First-principles data

Task: estimate the r²SCAN result for InP (indium phosphide) (space group F-43m) (under a constant hydrostatic tension of 2 GPa, in tension along [100], other stresses relaxed, stress and strain counted from the hydrostatic state).
Answer: strain enthalpy at 1% tensile strain 0.5 meV atom⁻¹, strain enthalpy at 2.5% tensile strain 3.2 meV atom⁻¹, strain enthalpy at 5% tensile strain 13.0 meV atom⁻¹, strain enthalpy at 7.5% tensile strain 29.5 meV atom⁻¹, strain enthalpy at 10% tensile strain 53.0 meV atom⁻¹ and strain enthalpy at 12.5% tensile strain 83.4 meV atom⁻¹

Task: estimate the ωB97X-D3(BJ) result for gaseous TiMe3 (name: trimethyltitanium).
Answer: Hirshfeld partial charge on titanium 0.57 e, net charge on each methyl ligand from Hirshfeld population analysis -0.19 e, Hirshfeld spin on Ti 1.00 and Hirshfeld fragment spin population per methyl ligand 0

Task: estimate the r2SCAN+rVV10 result for a 5-layer stack of WSe2 in AbA BcB AbA BaB CbC stacking (sites lettered from the bottom, anions in capitals) (remark: not checked against measurements).
Answer: conduction band minimum at 0.53 of the way along Γ–K relative to the top vacuum level -3.772 eV, fraction of the CBM state localized on layer 1 from the bottom 5 %, fraction of the CBM state localized on layer 2 from the bottom 14 %, fraction of the CBM state localized on layer 3 from the bottom 34 %, fraction of the CBM state localized on layer 4 from the bottom 33 % and fraction of the CBM state localized on layer 5 from the bottom 15 %

Task: estimate the PBEsol + Boltzmann transport with a constant mean free path result for YRh2Si2 (space group I4/mmm) (r2SCAN structure) (remark: the same calculation in r2SCAN missed its lab check).
Answer: 1/(e·abs(mean RH)) at 295 K 2.01 ×10²² cm⁻³ and μH/λ at 295 K (mean free path λ in nm) 2.04 cm²/Vs

Task: estimate the LC-ωPBE-D3(BJ)/SMD//B3LYP-D4 result for the aqueous cleavage of the Ti-N bond of Ti(OOH)(OH)2-NHTi(OH)3 (a cluster model of titanium nitride in peroxide) by HO2⁻ (keeping its O-O bond) (3 further explicit waters, etchant at 1 mol/L, a path on which the metal first binds the new group) (remark: this method missed its lab check; includes the metal's uptake of water; the metal may hold too few waters; forms with a further bridge, which can be much lower, were left out).
Answer: Gibbs free energy of the fourth transition state (Ti-N bond cleavage) relative to the separated reactants at 25 °C -32.5 kJ mol⁻¹ and ΔG(separated reactants → product complex) at 25 °C -113.2 kJ mol⁻¹

Task: estimate the harmonic transition-state theory on r2SCAN+rVV10//rev-vdW-DF2 result for the reaction Co(iPr-amd)2* → Co(iPr-amd)* + iPr-amd* on Si-terminated CoSi2(111) (iPr-amd: N,N'-diisopropylacetamidinate) (remark: the same calculation in rev-vdW-DF2 missed its lab check on barriers; may be bound too weakly, as this method favours another spin; the barrier may be far too high, as the path may not begin at the reactant's lowest pose; DFT didn't follow the whole path).
Answer: log10 of the forward rate constant in s⁻¹ at 200 °C -1.9, log10 of the forward rate constant in s⁻¹ at 300 °C 0.8, log10 of the forward rate constant in s⁻¹ at 400 °C 2.7, common logarithm of the rate constant of the back reaction in s⁻¹ per site, at 300 °C and unit coverages -19.8 and log10 γ at 300 °C, γ = reaction probability per gas-surface collision 0.0

Q: What does ωB97X-D3(BJ) give for gaseous B(CF3)2⁻ (triplet, anion of: bis(trifluoromethyl)boron) (remark: a ground state's spin is unsure)?
A: The Hirshfeld partial charge on boron is -0.25 e, the Hirshfeld charge on each trifluoromethyl ligand is -0.37 e, the Hirshfeld spin on B is 1.41 and the Hirshfeld spin population on each trifluoromethyl ligand is 0.30.

Task: estimate the r²SCAN result for an O atom (bonded to 1 In, 1 Ga and 1 Zn at 1.83 to 2.12 Å) in amorphous In-Ga-Zn-O (In:Ga:Zn = 4:2:3) (defect-free, quenched sample 3) (remark: such values missed their lab check; a learned potential made the glass).
Answer: NQCC C_Q for ¹⁷O 4.51 MHz and quadrupolar asymmetry parameter ηQ 0.40

Task: estimate the rev-vdW-DF2 result for CH3CH2CH2N(CH3)CH3/NiSi(111) with mixed Ni/Si termination (remark: this method missed its lab check).
Answer: chemisorption or physisorption energy (negative if bound) -1.45 eV and E_form (ref. CH4(g), NH3(g), H2(g)) 2.39 eV

Q: What does r²SCAN give for Sb on Ga's site in alpha-Ga2O3 (space group R-3c) (neutral)?
A: The minimum principal value of the onsite force-constant tensor Φii of the antimony atom is 14.3 eV/Å², the on-site force constant of Sb along the intermediate principal axis is 18.2 eV/Å² and the on-site force constant of Sb along the stiffest direction is 18.2 eV/Å².

Q: What does PBEsol on r2SCAN+rVV10 geometries give for Ba3Zr2O7 in the Ruddlesden-Popper structure ((001) film at -2% biaxial strain, space group Ccce, the ideal Ruddlesden-Popper cell's axes a ≤ b) (remark: this method missed its lab check)?
A: The ε∞,aa is 4.70, the ion-clamped dielectric constant along b is 4.70 and the cc component of the high-frequency dielectric tensor ε∞ is 4.71.

Task: estimate the scalar-relativistic r2SCAN result for a neutral Zn atom interacting with a neutral Cd atom in vacuum (lowest electronic state found, classical scattering by the repulsive part of the potential, Zn striking Cd at rest, by laboratory energy) (remark: not checked against measurements).
Answer: nuclear stopping cross section per target atom at a projectile energy of 158 eV 326 eV Å², nuclear stopping cross section per target atom at a projectile energy of 474 eV 620 eV Å², nuclear stopping cross section per target atom at a projectile energy of 1582 eV 1110 eV Å² and nuclear stopping cross section per target atom at a projectile energy of 4745 eV 1780 eV Å²

Q: What does HSE06 + transition-state theory with a kT/h prefactor give for vacant O site near the boundary between non-crystalline HfO2 and non-crystalline SiO2 (2.0 Å into the amorphous HfO2 from interface 1, total charge +1, reaction: H in the O vacancy → the vacancy + H on a nearby anion) (remark: one path at one site in one model; not checked against measurements)?
A: The log10 kf (kf in s⁻¹, ZPE-corrected) at 125 °C is -22.5 and the log10 kf (kf in s⁻¹, ZPE-corrected) at 400 °C is -7.8.

Task: estimate the ωB97M-V//ωB97X-D3(BJ) result for gaseous RhI2⁻ (anion of: rhodium diiodide).
Answer: multiplicity of the most stable spin state 3

Q: What does PBEsol ΔSCF on r2SCAN+rVV10 geometries give for a surface O atom (bonded to H and Si, and to Zr of the adsorbate; 0.1 Å above the adsorbate-free surface's top heavy atom; one of 2 alike) beside intact adsorbed ZrF4 on α-cristobalite SiO2(101) with 4.9 single silanols per nm² (coverage 0.61 per nm²) (remark: its lab check passed, but had no case like this)?
A: The O 1s BE (vs. E_vac of the adsorbate-free surface, one-point calibration to experiment) is 539.54 eV and the O 1s BE shift from the substrate signal is 1.60 eV.

Task: estimate the ωB97M-V//ωB97X-D3(BJ) result for the metathesis reaction SiCl4 + SiH4 → SiHCl3 + SiH3Cl in the gas phase.
Answer: transmission coefficient κ (Eckart tunneling, highest TS, 100 °C) 1, transmission coefficient κ (Eckart tunneling, highest TS, 200 °C) 1, transmission coefficient κ (Eckart tunneling, highest TS, 300 °C) 1 and transmission coefficient κ (Eckart tunneling, highest TS, 400 °C) 1